Simulation summary

r2SCAN meta-GGA gives the (110) surface of SrLa4Se5 [I4/mmm] (6.0 Å film) a calculated band gap of 0.0 eV.

DFT (PBEsol) predicts that a Ge dopant on an As site in Al2InAs2Sb [I-4m2, #119] (1 out of 10) (remark: doubtful) has a substitution energy of 1.3 eV.

r²SCAN+SOC gives MoSi [P4/nmm, #129] a density of states within about 0.4 eV of the Fermi level of 0.337 states/eV per atom.

DFT (PBEsol) gives the (0001) surface of hexagonal U2N3 (17.0 Å slab) a surface energy of 1.3 J/m2.

DFT (PBEsol) predicts that Ba3SrN2FBr [Pm] (remark: doubtful) has a mean electron mass of 0.65 m_e.

HSE06 hybrid DFT gives the neutral Rh vacancy in In2Cu2NiRhZr2 [P-4m2, #115] (32-atom simulation cell, with respect to the elemental phases) (remark: doubtful: it includes the strain energy of another functional's geometry) a defect formation energy of 2.0 eV.

DSH predicts that Ag3TiF7 [R3m] has a calculated widest gap near the Fermi level of 5.414 eV and a calculated gap between filled and empty levels of 5.414 eV.

DFT (PBEsol) predicts that the (11-20) surface of ZrHf2N2 [R3m, #160] (8.0 Å slab) has a surface energy of 2.5 J/m2.